Computed values

r2SCAN+rVV10 run on Bi1 La3 O1 P1 (space group P2_1/m) finished: imaginary part of the interband dielectric function at 3 eV = 7.5, imaginary part of the interband dielectric function at 5 eV = 6.5
r2SCAN run on Zr5Sn3Ge (space group P63/mcm) finished: imaginary part of the interband dielectric function at 0.5 eV = 37, imaginary part of the interband dielectric function at 0.75 eV = 28, imaginary part of the interband dielectric function at 1 eV = 24, imaginary part of the interband dielectric function at 1.25 eV = 19, imaginary part of the interband dielectric function at 1.5 eV = 21, imaginary part of the interband dielectric function at 2 eV = 22
r2SCAN run on B2 C3 Ni2 Th3 (space group I4/mmm) finished: imaginary part of the interband dielectric function at 3 eV = 9.1, imaginary part of the interband dielectric function at 5 eV = 7.7
r2SCAN run on As3 S2 Te1 Y6 (space group C2/m) finished: imaginary part of the interband dielectric function at 3 eV = 6.4, imaginary part of the interband dielectric function at 5 eV = 8.2
r2SCAN run on Ag1 In3 Zn1 (space group P2_1/m) finished: imaginary part of the interband dielectric function at 0.5 eV = 171, imaginary part of the interband dielectric function at 0.75 eV = 95, imaginary part of the interband dielectric function at 1 eV = 63, imaginary part of the interband dielectric function at 1.25 eV = 47, imaginary part of the interband dielectric function at 1.5 eV = 34, imaginary part of the interband dielectric function at 2 eV = 18
r2SCAN run on Au4 Ca3 Sr1 (space group P4/mmm) finished: imaginary part of the interband dielectric function at 3 eV = 7.3, imaginary part of the interband dielectric function at 5 eV = 5.6
r2SCAN run on Ge2 Pd8 Ti1 (space group C2/m) finished: imaginary part of the interband dielectric function at 0.5 eV = 68, imaginary part of the interband dielectric function at 0.75 eV = 55, imaginary part of the interband dielectric function at 1 eV = 43, imaginary part of the interband dielectric function at 1.25 eV = 33, imaginary part of the interband dielectric function at 1.5 eV = 33, imaginary part of the interband dielectric function at 2 eV = 28
r2SCAN run on In1 Ni5 V1 (space group P4/mmm) finished: imaginary part of the interband dielectric function at 0.5 eV = 29, imaginary part of the interband dielectric function at 0.75 eV = 62, imaginary part of the interband dielectric function at 1 eV = 71, imaginary part of the interband dielectric function at 1.25 eV = 80, imaginary part of the interband dielectric function at 1.5 eV = 55, imaginary part of the interband dielectric function at 2 eV = 43